[HSE06] ZnCu₂GeS₃Te (space group Cm): minimum distance from Cu to its nearest neighbors = 2.320 angstrom, distance from copper to the furthest atom in its first coordination sphere = 2.572 angstrom
[r²SCAN] Cu2CdSnSSe3 (space group Cm): minimum distance from Cu to its nearest neighbors = 2.275 angstrom, distance from copper to the furthest atom in its first coordination sphere = 2.448 angstrom